Computed values

DFT-r2SCAN run on Hf4Ti2SiGeO16 in P-4m2 finished: ΔEf = -3.36 eV atom⁻¹